Computed values

Within DFT (PBEsol), Sr5Se4Te (space group Immm) (+3.6% uniaxial strain along [001], other dimensions held) is found to have a minimum optical phonon frequency ω$_{min}$ at the Γ point (imaginary modes negative) of 56.78 1/cm, an average ε$_{∞}$ of 5.499 and a mean long-wavelength refractive index of 2.345.
GaInAsSb (space group P3m1) (-0.75% biaxial strain in the (11-20) plane) was studied in DFT (PBEsol), where its minimum optical phonon frequency ω$_{min}$ at the Γ point (imaginary modes negative) equals 25.08 1/cm.
GaAl$_{3}$N$_{3}$As (space group Cm, No. 8) (at p = 6 GPa) was studied in DFT (PBEsol), where its minimum optical phonon frequency ω$_{min}$ at the Γ point (imaginary modes negative) equals 94.07 1/cm.
Within DFT (PBEsol), Ga$_{5}$P$_{3}$Sb$_{2}$ (space group R3m, No. 160) ((11-20)-plane biaxial strain: +1%) is found to have a minimum optical phonon frequency ω$_{min}$ at the Γ point (imaginary modes negative) of 36.98 1/cm.
Within DFT (PBEsol), Ag2HgSnS4 (space group I-42m) (-1% uniaxial strain along [001]) is found to have a minimum optical phonon frequency ω$_{min}$ at the Γ point (imaginary modes negative) of 26.35 1/cm.
Pb$_{4}$CdS$_{5}$ (space group R-3m, No. 166) was studied in DFT (PBEsol), where its minimum optical phonon frequency ω$_{min}$ at the Γ point (imaginary modes negative) equals 35.07 1/cm.
zirconium monotelluride (space group P4/nmm, No. 129) ((001)-plane biaxial strain: -2.4%) was studied in rVV10, where its minimum optical phonon frequency ω$_{min}$ at the Γ point (imaginary modes negative) equals 74.34 1/cm.
Within DFT (PBEsol), TaPd (space group P4/nmm, No. 129) is found to have a minimum optical phonon frequency ω$_{min}$ at the Γ point (imaginary modes negative) of 133.5 1/cm.